crystal & symmetry & system & theory & remark & result & experiment \\
\hline
ordered Ta$_{1.5}$Nb$_{1.5}$CN$_2$ & P$\bar{3}$m1 & - & PBEsol & - & density of states within about 0.4 eV of the Fermi energy 0.408 states/eV per atom & - \\
ordered W$_{0.25}$Mo$_{0.75}$Se$_{0.25}$Te$_{1.75}$ & Pm & - & optB88-vdW & - & density of states within about 0.4 eV of the Fermi energy 0.310 states/eV per atom & - \\
InGaSiO$_4$ & C2/m & - & AM05 & - & density of states within about 0.4 eV of the Fermi energy 0.161 states/eV per atom & - \\
Hf$_4$ZrTa$_5$Si$_6$ & P3 & - & PBEsol & - & density of states within about 0.4 eV of the Fermi energy 0.675 states/eV per atom & - \\
HfNb3O8 & Immm & - & PBEsol & - & density of states within about 0.4 eV of the Fermi energy 0.551 states/eV per atom & - \\
covellite CuS & P63/mmc & - & rev-vdW-DF2 & - & density of states within about 0.4 eV of the Fermi energy 0.343 states/eV per atom & - \\
TaMo$_3$S$_8$ & Pmm2 & - & optB86b-vdW & doubtful & density of states within about 0.4 eV of the Fermi energy 0.226 states/eV per atom & - \\
C14 TiMn$_2$ & - & +3% [1$\bar{1}$00] uniaxial strain, lateral dimensions fixed & PBEsol & - & density of states within about 0.4 eV of the Fermi energy 1.332 states/eV per atom; strain energy 10.12 meV/atom; applied uniaxial stress (σ > 0 for tension) 8.913 GPa & - \\
IrPt7Si8 & Pm & - & LAK & - & density of states within about 0.4 eV of the Fermi energy 0.222 states/eV per atom & - \\
Mo$_6$CaS$_8$ & R$\bar{3}$ & - & revPBE & doubtful & density of states within about 0.4 eV of the Fermi energy 0.456 states/eV per atom & - \\
Co$_2$Ni$_3$Si$_{10}$ & R$\bar{3}$m & uniaxial strain ∥ [0001]: +1.5% & PBEsol & - & density of states within about 0.4 eV of the Fermi energy 0.192 states/eV per atom; strain energy 2.243 meV/atom; applied uniaxial stress (σ > 0 for tension) 3.769 GPa & - \\
FeTaO$_4$ & P2$_1$/c & - & PBEsol & not the ground state & density of states within about 0.4 eV of the Fermi energy 0.404 states/eV per atom; degree of spin polarisation around E$_F$ -56.67 %; highest spin magnetic moment among all atomic sites 3.928 μB & FeTaO4 (P42/mnm): ordered moment = 2.96 μB (for Fe, 77 K) \\
V$_6$As$_5$P & P$\bar{6}$2m & P = 1.5 GPa & PBEsol & - & density of states within about 0.4 eV of the Fermi energy 0.685 states/eV per atom & - \\
MgCr4O8 & F-43m & spins ferromagnetic & PBE & - & density of states within about 0.4 eV of the Fermi energy 0.509 states/eV per atom; degree of spin polarisation around E$_F$ 99.93 %; highest spin magnetic moment among all atomic sites 2.086 μB & - \\
PtInSn & Pmmn & - & WC & - & density of states within about 0.4 eV of the Fermi energy 0.332 states/eV per atom & - \\
W$_3$Hf$_5$Si$_6$Ge$_2$ & Pmm2 & uniaxial strain ∥ [010]: +1.2% & PBEsol & - & density of states within about 0.4 eV of the Fermi energy 0.435 states/eV per atom; strain energy 0.888 meV/atom; applied uniaxial stress (σ > 0 for tension) 1.621 GPa & - \\
ordered Nb$_{0.5}$Ta$_{0.5}$MoS$_4$ & Imm2 & - & GFN1-xTB (tight binding) & - & density of states within about 0.4 eV of the Fermi energy 0.419 states/eV per atom & - \\
Hf$_5$Zr$_2$N$_7$ & C2/m & P = 9 GPa & r2SCAN & - & density of states within about 0.4 eV of the Fermi energy 0.280 states/eV per atom & - \\
ordered Ge$_{1.5}$Si$_{1.5}$C & Pmm2 & +1.2% (001) biaxial strain & PBEsol & - & density of states within about 0.4 eV of the Fermi energy 0.154 states/eV per atom; mean in-plane stress σ$_∥$ (positive = tensile) 2.209 GPa & - \\
ReMo$_3$S$_8$ & P$\bar{6}$m2 & - & LDA & - & density of states within about 0.4 eV of the Fermi energy 0.254 states/eV per atom & - \\
linnaeite (Co$_3$S$_4$) & - & sheared by +1.2% between the [110] and [001] axes & PBE & - & density of states within about 0.4 eV of the Fermi energy 0.663 states/eV per atom; strain energy 0.322 meV/atom; shear stress 0.619 GPa & - \\
La$_5$AgPb$_3$ & P6$_3$/mcm & +2.4% biaxial strain in (10$\bar{1}$0), no Poisson relaxation & PBE & doubtful & density of states within about 0.4 eV of the Fermi energy 1.026 states/eV per atom & - \\
MnFeNi$_2$P$_2$ & Pmn2$_1$ & uniaxial strain ∥ [100]: +1% & LDA & - & density of states within about 0.4 eV of the Fermi energy 0.730 states/eV per atom; degree of spin polarisation around E$_F$ -45.51 %; highest spin magnetic moment among all atomic sites 2.403 μB & - \\
Sn$_3$ZrPtS$_7$ & I4mm & - & PBEsol & - & density of states within about 0.4 eV of the Fermi energy 0.230 states/eV per atom & - \\
GeSi$_{14}$C & P3m1 & - & PBE & - & density of states within about 0.4 eV of the Fermi energy 0.067 states/eV per atom & - \\
Sr4MoFe3O12 & P4/mmm & +3% uniaxial strain along [100] & PBEsol & - & density of states within about 0.4 eV of the Fermi energy 0.295 states/eV per atom; degree of spin polarisation around E$_F$ -38.07 %; highest spin magnetic moment among all atomic sites 3.221 μB; applied uniaxial stress (σ > 0 for tension) 6.464 GPa & - \\
Ni$_7$AuIn$_4$ & P$\bar{6}$m2 & - & PBEsol & - & density of states within about 0.4 eV of the Fermi energy 0.683 states/eV per atom & - \\
Ta4S3Se5 & Pm & - & PBE+D3(BJ) & doubtful & density of states within about 0.4 eV of the Fermi energy 0.622 states/eV per atom & - \\
CuIn2O4 & Fd-3m & - & r2SCAN & - & density of states within about 0.4 eV of the Fermi energy 0.433 states/eV per atom; degree of spin polarisation around E$_F$ -97.24 %; highest spin magnetic moment among all atomic sites 0.643 μB & - \\
Fe$_2$MnNi$_3$B$_6$ & Amm2 & - & PBE & - & density of states within about 0.4 eV of the Fermi energy 0.448 states/eV per atom; degree of spin polarisation around E$_F$ 3.75 %; highest spin magnetic moment among all atomic sites 1.012 μB & - \\
WMo$_7$Ir$_5$Pt$_3$ & Pm & uniaxial strain ∥ [001]: -1% & r2SCAN+rVV10 & - & density of states within about 0.4 eV of the Fermi energy 0.555 states/eV per atom; strain energy 2.241 meV/atom; applied uniaxial stress (σ > 0 for tension) -4.712 GPa & - \\
Mg10ZnPb & P-62m & - & PBE & - & density of states within about 0.4 eV of the Fermi energy 0.382 states/eV per atom & - \\